Relaxed structures from a DFT study of Bi on B's site in Al7BN8 (Cm)

They can include metastable forms and reference structures, such as a clean host or a free molecule. Learned potentials proposed many of the starting structures, and made any amorphous part.

A periodic cell (Al42B5BiN48, charge +2), relaxed in r2SCAN with forces of up to 0.13 eV/Å left:
96
Lattice="9.7657 0 0.0055 4.8829 -9.1373 0.0027 -0.0177 0 -10.5579" pbc="T T T"
Al 5.006 -6.079 -10.548
N 12.909 -6.099 -10.544
Al 9.889 -3.06 -10.546
N 8.026 -3.041 -10.546
N 3.118 -0.002 -10.502
Al 5.005 -0.001 -10.55
Al 7.36 -7.563 -9.774
Al 2.477 -1.578 -9.777
N 10.394 -7.583 -9.688
Al 12.252 -7.592 -9.702
Al 2.488 -4.633 -9.654
Al 7.371 -4.508 -9.651
N 5.511 -1.556 -9.691
Al 7.369 -1.548 -9.705
N 5.491 -7.634 -9.622
N 10.376 -4.594 -9.624
N 5.493 -4.544 -9.626
N 10.374 -1.506 -9.62
N 8.069 -7.38 -8.002
N 3.186 -1.762 -8.005
Al 4.803 -7.534 -7.901
Al 9.993 -7.537 -7.906
Al 4.949 -4.6 -7.86
Al 9.832 -4.54 -7.857
Al 5.109 -1.602 -7.909
Al 9.687 -1.605 -7.899
N 12.691 -7.496 -7.813
N 3.041 -4.769 -7.803
N 7.923 -4.372 -7.8
N 7.811 -1.644 -7.816
N 5.539 -6.121 -6.999
B 12.205 -6.083 -6.989
N 10.596 -6.044 -6.987
Al 7.367 -5.944 -6.973
Al 2.484 -3.198 -6.977
N 5.714 -3.094 -6.99
B 7.321 -3.06 -6.99
N 10.422 -3.018 -6.997
N 0.417 -0.001 -7.01
Bi 2.536 -0.003 -7.026
N 5.411 -0.001 -6.99
Al 7.324 -0.002 -6.975
N 12.755 -6.097 -5.403
N 7.873 -3.045 -5.405
Al 4.881 -6.099 -5.272
N 8.003 -6.106 -5.258
N 3.12 -3.035 -5.262
Al 9.764 -3.041 -5.269
Al 9.888 -6.078 -5.242
Al 5.005 -3.062 -5.244
Al 5.011 -0.002 -5.161
N 7.904 -0.002 -5.231
Al 9.746 -0.001 -5.158
N 3.108 -0.002 -4.997
Al 2.5 -4.553 -4.365
N 5.503 -4.608 -4.364
Al 7.383 -4.588 -4.361
N 10.386 -4.532 -4.361
N 5.491 -7.604 -4.35
N 10.397 -7.595 -4.324
Al 12.256 -7.614 -4.332
N 5.516 -1.544 -4.326
Al 7.374 -1.527 -4.334
N 10.374 -1.535 -4.347
Al 7.363 -7.507 -4.23
Al 2.48 -1.634 -4.233
Al 4.957 -7.624 -2.554
Al 4.968 -4.565 -2.585
Al 9.851 -4.574 -2.583
Al 4.976 -1.552 -2.552
Al 9.841 -1.515 -2.551
N 12.817 -7.743 -2.51
Al 9.859 -7.587 -2.549
N 7.942 -7.463 -2.452
N 7.935 -4.692 -2.535
N 3.053 -4.45 -2.539
N 3.058 -1.679 -2.456
N 7.935 -1.398 -2.512
N 5.721 -6.088 -1.736
B 7.357 -6.058 -1.714
N 10.448 -6.072 -1.715
Al 12.283 -6.087 -1.708
B 2.475 -3.083 -1.718
N 5.566 -3.067 -1.717
Al 7.4 -3.054 -1.71
N 10.604 -3.05 -1.734
N 0.681 -0.001 -1.71
Al 2.517 -0.002 -1.693
N 5.714 0 -1.743
B 7.353 -0.002 -1.728
N 7.88 -6.035 -0.156
N 2.998 -3.107 -0.159
N 7.89 -0.002 -0.136
Al 9.781 -6.07 -0.015
Al 4.897 -3.069 -0.018
Al 0.015 -0.001 0

A periodic cell (Al42B5BiN48), relaxed in r2SCAN with forces of up to 0.12 eV/Å left:
96
Lattice="9.7657 0 0.0055 4.8829 -9.1373 0.0027 -0.0177 0 -10.5579" pbc="T T T"
N 8.024 -3.044 -10.551
Al 0.015 0 -10.553
Al 5.002 0.001 -10.554
Al 5.006 -6.077 -10.548
N 12.907 -6.093 -10.549
Al 9.889 -3.059 -10.545
N 3.112 0 -10.502
Al 7.378 -7.532 -9.755
Al 2.497 -1.606 -9.757
N 10.417 -7.589 -9.715
Al 12.26 -7.591 -9.701
N 5.533 -1.547 -9.718
Al 7.376 -1.546 -9.704
N 5.491 -7.625 -9.625
Al 2.488 -4.627 -9.646
N 10.37 -4.597 -9.625
N 5.487 -4.539 -9.628
Al 7.371 -4.511 -9.642
N 10.375 -1.51 -9.622
N 8.137 -7.178 -8.111
N 3.255 -1.959 -8.112
Al 4.795 -7.553 -7.886
Al 9.958 -7.514 -7.93
Al 4.931 -4.59 -7.857
Al 9.815 -4.547 -7.854
Al 5.075 -1.622 -7.932
Al 9.678 -1.582 -7.883
N 12.676 -7.485 -7.823
N 3.028 -4.813 -7.795
N 7.911 -4.324 -7.79
N 7.791 -1.651 -7.826
Bi 2.55 -0.004 -7.077
N 5.152 -9.135 -7.009
N 5.537 -6.114 -7.007
B 12.2 -6.095 -7.008
N 10.603 -6.044 -6.984
Al 7.378 -5.935 -7.01
Al 2.496 -3.202 -7.013
N 5.721 -3.094 -6.989
B 7.318 -3.043 -7.011
N 10.42 -3.022 -7.005
N 5.408 0.001 -7.004
Al 7.342 0 -6.977
N 12.763 -6.103 -5.396
N 7.88 -3.034 -5.398
Al 4.887 -6.103 -5.281
N 7.993 -6.102 -5.267
Al 9.878 -6.082 -5.255
Al 4.996 -3.056 -5.258
N 3.111 -3.036 -5.27
Al 9.77 -3.034 -5.278
Al 4.973 0 -5.16
N 7.872 0 -5.207
Al 9.729 0 -5.192
N 3.13 0 -4.877
N 5.48 -7.605 -4.351
Al 2.498 -4.555 -4.382
N 5.501 -4.603 -4.371
Al 7.381 -4.583 -4.38
N 10.384 -4.534 -4.368
N 10.397 -7.584 -4.324
Al 12.248 -7.611 -4.331
N 5.515 -1.553 -4.327
Al 7.365 -1.527 -4.333
N 10.364 -1.531 -4.348
Al 7.367 -7.532 -4.239
Al 2.485 -1.607 -4.243
Al 4.955 -7.623 -2.562
Al 9.842 -7.582 -2.56
N 7.931 -4.674 -2.556
Al 4.961 -4.566 -2.595
Al 9.843 -4.571 -2.592
N 3.049 -4.465 -2.559
Al 4.959 -1.554 -2.562
Al 9.839 -1.514 -2.559
N 12.813 -7.744 -2.504
N 7.931 -1.394 -2.506
N 7.926 -7.433 -2.445
N 3.042 -1.705 -2.448
N 5.704 0.001 -1.753
N 5.565 -9.136 -1.712
N 5.707 -6.084 -1.743
B 7.36 -6.06 -1.719
N 10.44 -6.068 -1.718
Al 12.276 -6.085 -1.71
B 2.477 -3.079 -1.722
N 5.558 -3.068 -1.72
Al 7.394 -3.053 -1.712
N 10.59 -3.051 -1.74
Al 2.519 0 -1.698
B 7.356 -0.001 -1.728
N 7.867 -6.015 -0.196
N 2.984 -3.123 -0.2
N 7.907 0 -0.141
Al 9.767 -6.077 -0.01
Al 4.884 -3.06 -0.013

A periodic cell (Al42B5BiN48, charge -2), relaxed in r2SCAN with forces of up to 0.27 eV/Å left:
96
Lattice="9.7657 0 0.0055 4.8829 -9.1373 0.0027 -0.0177 0 -10.5579" pbc="T T T"
Al 4.993 -6.064 -10.552
N 12.889 -6.089 -10.541
Al 9.875 -3.073 -10.549
N 8.006 -3.05 -10.543
N 5.467 -7.614 -9.659
Al 7.381 -7.613 -9.733
N 10.425 -7.607 -9.716
Al 12.263 -7.598 -9.703
Al 2.5 -1.524 -9.732
N 5.543 -1.53 -9.718
Al 7.381 -1.54 -9.705
N 10.35 -1.522 -9.658
Al 2.475 -4.617 -9.635
N 10.355 -4.612 -9.627
N 5.471 -4.524 -9.629
Al 7.357 -4.52 -9.63
N 8.202 -7.05 -8.151
N 3.325 -2.092 -8.153
Al 4.786 -7.553 -7.913
Al 9.964 -7.522 -7.918
Al 4.919 -4.572 -7.861
Al 9.804 -4.564 -7.858
Al 5.085 -1.618 -7.92
Al 9.671 -1.581 -7.913
N 12.666 -7.486 -7.823
N 3.022 -4.838 -7.786
N 7.906 -4.303 -7.777
N 7.785 -1.648 -7.826
Bi 2.475 0 -7.31
N 5.057 -9.134 -7.029
N 5.539 -6.112 -7.025
B 12.201 -6.097 -7.015
N 10.616 -6.042 -6.977
Al 7.385 -5.929 -7.003
Al 2.504 -3.21 -7.008
N 5.737 -3.099 -6.982
B 7.322 -3.041 -7.015
N 10.423 -3.022 -7.025
N 5.405 -0.001 -6.97
Al 7.346 0 -6.954
N 12.781 -6.104 -5.392
N 7.9 -3.031 -5.395
Al 4.899 -6.1 -5.293
N 8.001 -6.089 -5.262
Al 9.887 -6.081 -5.257
N 3.121 -3.05 -5.267
Al 5.006 -3.057 -5.262
Al 9.783 -3.037 -5.292
Al -0.003 0.001 -5.216
N 7.896 0 -5.189
Al 4.89 0 -5.107
N 5.491 -7.598 -4.367
Al 2.505 -4.565 -4.37
N 5.507 -4.603 -4.37
Al 7.388 -4.571 -4.367
N 10.389 -4.533 -4.367
N 10.375 -1.539 -4.365
N 10.429 -7.564 -4.34
Al 12.261 -7.611 -4.328
N 5.546 -1.574 -4.343
Al 7.378 -1.525 -4.33
Al 7.375 -7.517 -4.222
Al 2.491 -1.624 -4.226
N 3.299 -0.003 -4.172
Al 4.978 -7.613 -2.571
Al 9.78 -7.598 -2.599
Al 4.948 -4.551 -2.59
Al 9.831 -4.586 -2.587
N 3.043 -4.522 -2.552
Al 4.898 -1.539 -2.602
Al 9.861 -1.525 -2.568
N 12.831 -7.75 -2.502
N 7.925 -4.616 -2.549
N 7.949 -1.388 -2.506
N 7.885 -7.277 -2.421
N 3.002 -1.857 -2.426
Al 7.47 -9.136 -1.896
N 0.718 0 -1.761
N 5.719 0.001 -1.784
B 7.363 0.001 -1.752
N 5.68 -6.056 -1.738
N 10.42 -6.094 -1.716
Al 12.258 -6.114 -1.705
B 7.352 -6.034 -1.691
B 2.469 -3.101 -1.694
N 10.565 -3.08 -1.735
N 5.538 -3.042 -1.719
Al 7.376 -3.023 -1.707
N 7.839 -6.01 -0.168
N 2.956 -3.126 -0.173
N 7.923 0 -0.151
N 3.16 0 -0.099
Al 9.736 -6.101 -0.003
Al 4.854 -3.035 -0.006
Al 0.059 0 -0.035
Al 5.023 -0.001 -0.036

A periodic cell (Al42B5BiN48, charge -4), relaxed in r2SCAN with forces of up to 0.27 eV/Å left:
96
Lattice="9.7657 0 0.0055 4.8829 -9.1373 0.0027 -0.0177 0 -10.5579" pbc="T T T"
Al 5.016 -6.062 -10.542
Al 9.675 -6.122 -10.47
N 12.909 -6.076 -10.513
N 8.026 -3.076 -10.516
Al 9.899 -3.088 -10.538
Al 4.794 -3.029 -10.478
Al 7.413 -7.588 -9.719
N 10.479 -7.642 -9.717
Al 12.299 -7.599 -9.683
Al 2.531 -1.561 -9.719
Al 7.415 -1.553 -9.687
N 5.595 -1.509 -9.721
N 5.497 -7.624 -9.646
Al 2.506 -4.565 -9.584
Al 7.391 -4.59 -9.58
N 10.378 -4.607 -9.613
N 5.496 -4.542 -9.617
N 10.38 -1.526 -9.641
N 8.375 -6.691 -8.414
N 3.49 -2.452 -8.407
Al 4.826 -7.548 -7.888
Al 9.931 -7.52 -7.939
Al 9.743 -4.655 -7.864
Al 4.861 -4.494 -7.869
Al 5.052 -1.632 -7.943
Al 9.708 -1.6 -7.885
N 12.687 -7.507 -7.808
N 7.802 -1.642 -7.813
N 2.988 -4.878 -7.724
N 7.872 -4.272 -7.717
N 5.522 -6.066 -7.029
N 10.63 -6.09 -6.953
B 12.204 -6.12 -6.997
Al 7.387 -6.013 -7.038
Al 2.503 -3.14 -7.038
N 5.747 -3.061 -6.956
N 10.404 -3.082 -7.025
B 7.321 -3.033 -6.995
N 0.15 -0.004 -7.027
Bi 2.427 -0.005 -7.032
N 5.368 -0.008 -6.966
Al 7.346 -0.007 -6.956
N 12.79 -6.13 -5.359
N 7.905 -3.018 -5.362
Al 4.9 -6.097 -5.294
N 8.02 -6.062 -5.269
Al 9.893 -6.086 -5.251
N 3.136 -3.086 -5.271
Al 5.01 -3.063 -5.254
Al 9.782 -3.052 -5.291
N 7.882 -0.005 -5.177
Al 9.752 -0.006 -5.21
Al 4.915 -0.005 -5.077
N 5.48 -7.604 -4.364
Al 2.506 -4.584 -4.376
N 5.509 -4.605 -4.356
Al 7.389 -4.567 -4.374
N 10.392 -4.543 -4.352
N 10.363 -1.544 -4.36
N 10.44 -7.56 -4.32
Al 12.268 -7.615 -4.304
Al 7.384 -7.547 -4.306
Al 2.5 -1.602 -4.308
N 5.557 -1.587 -4.324
Al 7.385 -1.533 -4.306
N 3.358 -0.006 -4.08
Al 4.983 -7.611 -2.567
Al 9.756 -7.6 -2.59
N 7.908 -4.606 -2.561
Al 9.813 -4.603 -2.569
N 3.027 -4.547 -2.564
Al 4.93 -4.547 -2.574
Al 4.871 -1.549 -2.594
Al 9.867 -1.538 -2.563
N 12.83 -7.759 -2.479
N 7.859 -7.265 -2.469
N 2.975 -1.887 -2.471
N 7.95 -1.395 -2.482
Al 2.601 -0.006 -1.946
N 0.728 -0.005 -1.763
N 5.72 -0.006 -1.781
N 5.658 -6.056 -1.746
N 10.4 -6.106 -1.674
Al 12.244 -6.115 -1.669
B 7.339 -6.026 -1.727
B 2.453 -3.123 -1.726
N 10.543 -3.092 -1.742
N 5.517 -3.043 -1.68
Al 7.361 -3.037 -1.671
B 7.374 -0.006 -1.735
N 7.81 -6.014 -0.258
N 2.927 -3.136 -0.256
N 3.169 -0.006 -0.093
N 7.96 -0.007 -0.142
Al 0.09 -0.007 -0.025
Al 5.048 -0.006 -0.034

A periodic cell (Al42B5BiN48, charge -3, atomic moments summing to 0.7 μB), relaxed in r2SCAN with forces of up to 0.24 eV/Å left:
96
Lattice="9.7657 0 0.0055 4.8829 -9.1373 0.0027 -0.0177 0 -10.5579" pbc="T T T"
Al 5.005 -6.064 -10.544
Al 9.703 -6.118 -10.524
N 12.9 -6.088 -10.528
N 8.018 -3.063 -10.531
Al 9.888 -3.085 -10.541
Al 4.82 -3.031 -10.527
N 5.481 -7.622 -9.65
Al 7.399 -7.607 -9.718
N 10.46 -7.628 -9.72
Al 12.286 -7.604 -9.695
Al 2.517 -1.544 -9.716
N 5.576 -1.521 -9.723
Al 7.402 -1.546 -9.698
Al 2.487 -4.603 -9.612
N 10.362 -4.619 -9.618
N 5.48 -4.53 -9.621
Al 7.371 -4.548 -9.608
N 10.364 -1.527 -9.647
N 8.291 -6.898 -8.272
N 3.411 -2.255 -8.27
Al 4.805 -7.553 -7.898
Al 9.958 -7.524 -7.93
Al 9.777 -4.614 -7.855
Al 4.893 -4.534 -7.86
Al 5.076 -1.628 -7.931
Al 9.688 -1.594 -7.896
N 12.677 -7.501 -7.815
N 3.007 -4.859 -7.756
N 7.793 -1.648 -7.82
N 7.892 -4.292 -7.749
Bi 2.432 -0.006 -7.14
N 5.531 -6.092 -7.024
N 10.631 -6.066 -6.964
B 12.207 -6.109 -7.002
Al 7.388 -5.972 -7.021
Al 2.506 -3.18 -7.022
N 5.75 -3.085 -6.967
N 10.414 -3.056 -7.021
B 7.326 -3.044 -7.002
N 0.157 -0.004 -7.023
N 5.39 -0.007 -6.964
Al 7.349 -0.008 -6.953
N 12.789 -6.119 -5.376
N 7.906 -3.03 -5.378
Al 4.903 -6.103 -5.29
N 8.014 -6.079 -5.264
Al 9.895 -6.087 -5.255
N 3.132 -3.071 -5.266
Al 5.013 -3.063 -5.258
Al 9.786 -3.046 -5.287
N 7.891 -0.006 -5.18
Al 9.757 -0.006 -5.205
Al 4.906 -0.006 -5.088
N 5.49 -7.605 -4.361
Al 2.509 -4.577 -4.37
N 5.51 -4.608 -4.361
Al 7.391 -4.573 -4.367
N 10.393 -4.54 -4.358
N 10.373 -1.543 -4.358
N 10.437 -7.564 -4.331
Al 12.266 -7.615 -4.316
Al 7.384 -7.536 -4.258
Al 2.501 -1.615 -4.26
N 5.554 -1.585 -4.334
Al 7.383 -1.534 -4.318
N 3.338 -0.007 -4.103
Al 4.983 -7.613 -2.564
Al 9.766 -7.605 -2.597
Al 4.94 -4.553 -2.58
N 7.918 -4.614 -2.552
Al 9.823 -4.596 -2.577
N 3.037 -4.538 -2.555
Al 4.883 -1.546 -2.6
Al 9.867 -1.535 -2.561
N 12.832 -7.758 -2.492
N 7.951 -1.395 -2.495
N 7.874 -7.27 -2.439
N 2.99 -1.881 -2.442
Al 2.598 -0.006 -1.925
N 0.726 -0.005 -1.762
N 5.721 -0.006 -1.783
N 5.672 -6.056 -1.737
N 10.412 -6.103 -1.7
Al 12.253 -6.12 -1.689
B 7.349 -6.029 -1.702
B 2.464 -3.12 -1.704
N 10.555 -3.091 -1.734
N 5.53 -3.046 -1.702
Al 7.37 -3.031 -1.691
B 7.37 -0.007 -1.743
N 7.827 -6.013 -0.206
N 2.944 -3.137 -0.208
N 3.166 -0.007 -0.093
N 7.945 -0.007 -0.15
Al 0.077 -0.006 -0.03
Al 5.037 -0.006 -0.034

A periodic cell (Al42B5BiN48, charge -1, atomic moments summing to 0.7 μB), relaxed in r2SCAN with forces of up to 0.21 eV/Å left:
96
Lattice="9.7657 0 0.0055 4.8829 -9.1373 0.0027 -0.0177 0 -10.5579" pbc="T T T"
Al 5 -6.07 -10.552
N 12.899 -6.087 -10.546
N 8.016 -3.051 -10.548
Al 9.883 -3.067 -10.548
Al 7.375 -7.571 -9.735
N 10.422 -7.597 -9.714
Al 12.26 -7.59 -9.701
Al 2.493 -1.566 -9.735
N 5.537 -1.54 -9.716
Al 7.376 -1.548 -9.704
N 5.472 -7.618 -9.64
Al 2.482 -4.618 -9.64
N 10.361 -4.605 -9.624
N 5.478 -4.532 -9.627
Al 7.365 -4.521 -9.637
N 10.356 -1.518 -9.637
N 8.173 -7.119 -8.127
N 3.291 -2.015 -8.124
Al 4.783 -7.552 -7.897
Al 9.967 -7.517 -7.919
Al 4.925 -4.582 -7.856
Al 9.809 -4.556 -7.853
Al 5.084 -1.619 -7.921
Al 9.667 -1.583 -7.894
N 12.667 -7.48 -7.823
N 3.025 -4.819 -7.79
N 7.907 -4.318 -7.784
N 7.784 -1.656 -7.827
Bi 7.376 -9.136 -7.208
N 5.095 -9.135 -7.021
N 5.54 -6.115 -7.015
B 12.202 -6.092 -7.006
N 10.611 -6.04 -6.979
Al 7.385 -5.937 -7.003
Al 2.502 -3.2 -7.005
N 5.728 -3.098 -6.984
B 7.32 -3.046 -7.009
N 10.423 -3.021 -7.012
N 5.422 0.001 -6.994
Al 7.358 -0.001 -6.968
N 12.773 -6.101 -5.395
N 7.89 -3.035 -5.398
Al 4.894 -6.102 -5.285
N 7.997 -6.093 -5.261
Al 9.882 -6.084 -5.254
Al 5 -3.054 -5.257
N 3.115 -3.045 -5.264
Al 9.776 -3.035 -5.282
N 7.891 0 -5.197
Al 9.754 0.001 -5.201
Al 4.942 0 -5.146
N 3.19 -0.001 -4.668
N 5.482 -7.599 -4.354
Al 2.501 -4.559 -4.377
N 5.504 -4.603 -4.37
Al 7.384 -4.579 -4.374
N 10.386 -4.534 -4.367
N 10.366 -1.537 -4.351
N 10.42 -7.573 -4.329
Al 12.259 -7.612 -4.332
N 5.538 -1.564 -4.332
Al 7.376 -1.526 -4.334
Al 7.376 -7.539 -4.241
Al 2.493 -1.599 -4.244
Al 4.962 -7.619 -2.566
Al 9.824 -7.585 -2.578
N 7.929 -4.658 -2.551
Al 4.957 -4.562 -2.594
Al 9.839 -4.574 -2.59
N 3.048 -4.481 -2.554
Al 4.941 -1.552 -2.581
Al 9.846 -1.518 -2.563
N 12.819 -7.745 -2.501
N 7.938 -1.394 -2.503
N 7.912 -7.386 -2.437
N 3.028 -1.752 -2.439
Al 2.535 0 -1.75
N 5.707 0.001 -1.769
N 5.572 -9.136 -1.725
N 5.698 -6.076 -1.742
B 7.358 -6.061 -1.709
N 10.431 -6.076 -1.715
Al 12.268 -6.092 -1.707
B 2.475 -3.077 -1.71
N 5.548 -3.06 -1.718
N 10.581 -3.059 -1.738
Al 7.386 -3.046 -1.709
B 7.358 -0.001 -1.738
N 7.852 -6.022 -0.185
N 2.97 -3.116 -0.187
N 7.906 -0.001 -0.145
Al 9.751 -6.09 -0.004
Al 4.868 -3.047 -0.007
Al 0.034 0 -0.007
N 3.151 0 -0.005
Al 5.027 0 -0.013

A periodic cell (Al42B5BiN48, charge +1, atomic moments summing to 0.7 μB), relaxed in r2SCAN with forces of up to 0.14 eV/Å left:
96
Lattice="9.7657 0 0.0055 4.8829 -9.1373 0.0027 -0.0177 0 -10.5579" pbc="T T T"
Al 0.008 -0.001 -10.552
Al 5.008 -6.08 -10.544
N 12.91 -6.098 -10.544
Al 9.891 -3.06 -10.541
N 8.027 -3.043 -10.546
N 3.117 -0.001 -10.499
Al 5.006 -0.001 -10.548
Al 7.372 -7.549 -9.761
Al 2.489 -1.592 -9.764
N 10.407 -7.586 -9.698
Al 12.258 -7.592 -9.698
N 5.524 -1.553 -9.701
Al 7.374 -1.548 -9.701
N 5.493 -7.631 -9.619
Al 2.49 -4.632 -9.648
N 10.375 -4.597 -9.621
N 5.492 -4.542 -9.623
Al 7.372 -4.508 -9.644
N 10.377 -1.509 -9.617
N 8.106 -7.276 -8.053
N 3.223 -1.865 -8.056
Al 4.799 -7.545 -7.89
Al 9.978 -7.529 -7.913
Al 4.943 -4.598 -7.855
Al 9.826 -4.542 -7.852
Al 5.095 -1.611 -7.916
Al 9.682 -1.594 -7.888
N 12.684 -7.491 -7.815
N 3.038 -4.791 -7.797
N 7.92 -4.35 -7.793
N 7.801 -1.649 -7.818
Bi 2.548 -0.003 -7.051
N 5.54 -6.12 -6.999
B 12.204 -6.088 -6.994
N 10.601 -6.043 -6.984
Al 7.374 -5.94 -6.986
Al 2.492 -3.201 -6.99
N 5.719 -3.096 -6.987
B 7.321 -3.054 -6.996
N 10.423 -3.019 -6.997
N 0.334 0 -7.007
N 5.415 -0.001 -6.993
Al 7.334 -0.002 -6.972
N 12.761 -6.1 -5.397
N 7.878 -3.041 -5.4
Al 4.886 -6.102 -5.273
N 7.999 -6.104 -5.258
N 3.117 -3.037 -5.262
Al 9.769 -3.038 -5.27
Al 9.884 -6.081 -5.245
Al 5.002 -3.059 -5.248
Al 4.991 -0.002 -5.159
N 7.889 -0.002 -5.215
Al 9.739 -0.001 -5.172
N 3.12 -0.002 -4.929
Al 2.501 -4.555 -4.37
N 5.503 -4.606 -4.365
Al 7.383 -4.586 -4.367
N 10.386 -4.534 -4.362
N 5.487 -7.605 -4.347
N 10.399 -7.591 -4.321
Al 12.253 -7.613 -4.328
N 5.517 -1.549 -4.324
Al 7.371 -1.528 -4.331
N 10.37 -1.534 -4.344
Al 7.367 -7.521 -4.231
Al 2.485 -1.62 -4.235
Al 4.959 -7.624 -2.555
Al 9.853 -7.586 -2.551
Al 4.967 -4.567 -2.588
Al 9.849 -4.573 -2.585
Al 4.97 -1.554 -2.554
Al 9.843 -1.515 -2.552
N 12.817 -7.744 -2.504
N 7.935 -4.685 -2.541
N 3.053 -4.457 -2.544
N 7.936 -1.398 -2.507
N 7.937 -7.45 -2.445
N 3.053 -1.691 -2.449
N 5.716 -6.086 -1.736
B 7.36 -6.058 -1.714
N 10.447 -6.071 -1.714
Al 12.282 -6.087 -1.706
B 2.478 -3.083 -1.716
N 5.564 -3.068 -1.717
Al 7.399 -3.054 -1.708
N 10.599 -3.052 -1.733
N 0.683 -0.001 -1.708
Al 2.52 -0.002 -1.691
N 5.712 0 -1.744
B 7.356 -0.002 -1.725
N 7.876 -6.025 -0.171
N 2.994 -3.116 -0.175
N 7.9 -0.002 -0.135
Al 9.777 -6.074 -0.011
Al 4.894 -3.065 -0.014

A periodic cell (Al42B5BiN48, charge -3, atomic moments summing to 0.6 μB), relaxed in r2SCAN with forces of up to 0.23 eV/Å left:
96
Lattice="9.7657 0 0.0055 4.8829 -9.1373 0.0027 -0.0177 0 -10.5579" pbc="T T T"
Al 9.689 -6.103 -10.49
N 12.911 -6.068 -10.522
Al 5.016 -6.044 -10.542
Al 9.89 -3.063 -10.527
Al 4.842 -3.02 -10.537
N 8.021 -3.044 -10.519
Al 7.407 -7.577 -9.687
N 10.477 -7.617 -9.711
Al 12.299 -7.584 -9.687
Al 2.522 -1.526 -9.734
N 5.569 -1.51 -9.712
Al 7.4 -1.528 -9.687
N 5.487 -7.598 -9.644
Al 2.488 -4.592 -9.608
N 10.37 -4.593 -9.61
N 5.488 -4.512 -9.614
Al 7.386 -4.542 -9.591
N 10.375 -1.502 -9.637
N 8.36 -6.746 -8.325
N 3.358 -2.124 -8.217
Al 4.822 -7.541 -7.892
Al 9.971 -7.486 -7.925
Al 9.755 -4.616 -7.855
Al 5.068 -1.587 -7.92
Al 9.686 -1.582 -7.888
N 12.695 -7.466 -7.807
N 3.031 -4.813 -7.756
Al 4.921 -4.531 -7.848
N 7.789 -1.612 -7.811
N 7.878 -4.244 -7.729
Bi 7.323 -9.111 -7.112
N 5.049 -9.129 -7.014
N 10.277 -9.105 -6.952
N 5.55 -6.08 -7.016
B 12.224 -6.075 -6.992
N 10.655 -6.038 -6.951
Al 7.406 -5.942 -7.017
Al 2.501 -3.148 -7.013
N 5.735 -3.051 -6.965
B 7.32 -3.006 -6.994
N 10.407 -3.047 -7.017
Al 12.238 -9.108 -6.943
N 12.802 -6.089 -5.367
N 7.903 -2.999 -5.372
Al 4.914 -6.083 -5.282
N 8.027 -6.054 -5.258
N 3.134 -3.046 -5.256
Al 5.011 -3.038 -5.252
Al 9.786 -3.027 -5.281
Al 4.88 -9.127 -5.202
N 12.781 -9.118 -5.171
Al 9.909 -6.06 -5.245
Al 9.802 -9.114 -5.074
N 5.501 -7.587 -4.357
N 5.517 -4.585 -4.36
Al 2.513 -4.549 -4.36
Al 7.398 -4.545 -4.364
Al 12.277 -7.589 -4.308
N 10.448 -7.535 -4.316
N 10.398 -4.516 -4.343
Al 2.503 -1.583 -4.261
N 5.56 -1.56 -4.329
Al 7.39 -1.508 -4.308
N 10.373 -1.525 -4.348
Al 7.396 -7.51 -4.245
N 8.232 -9.118 -4.091
Al 4.988 -7.593 -2.559
Al 9.774 -7.579 -2.583
N 7.925 -4.589 -2.551
Al 9.829 -4.576 -2.561
Al 4.946 -4.533 -2.579
Al 4.887 -1.52 -2.596
Al 9.875 -1.515 -2.55
N 12.839 -7.734 -2.483
N 3.041 -4.513 -2.543
N 7.958 -1.372 -2.483
N 7.879 -7.246 -2.432
N 2.995 -1.856 -2.432
Al 7.486 -9.115 -1.911
N 10.609 -9.124 -1.771
N 5.615 -9.12 -1.75
B 12.259 -9.124 -1.731
N 10.413 -6.082 -1.676
Al 12.254 -6.099 -1.677
N 5.674 -6.034 -1.739
B 7.351 -6.007 -1.698
B 2.472 -3.099 -1.696
N 10.565 -3.068 -1.718
N 5.539 -3.024 -1.705
Al 7.381 -3.012 -1.684
N 7.818 -5.992 -0.216
N 2.963 -3.117 -0.188
N 8.053 -9.114 -0.075
N 12.835 -9.127 -0.137
Al 4.967 -9.121 -0.018
Al 9.926 -9.125 -0.022
